{"formula": "(001)-oriented anatase TiO2 after surface hydroxylation (4.7 × 10¹⁴ terminal OH groups/cm²)", "case": "surface Ti atom (bonded to 5 O, and to O of the adsorbate; 1.5 Å below the adsorbate-free surface's top heavy atom) beside the adsorbed product of the step O-H* + Ti(OEt)4 → O-Ti(OEt)3* + EtOH, at a coverage of 0.78/nm²", "xc": "PBEsol ΔSCF on r2SCAN+rVV10 geometries", "remark": "its lab check passed, but had no case like this; the real surface's full reconstruction is left out; its calibration, in a metal, may not carry over; the product may have lower forms; less sure for a transition metal in a compound", "binding energy Eb of the titanium 2p3/2 level with respect to the vacuum level of the surface without adsorbates (calibrated to one measured line) [eV]": 462.89}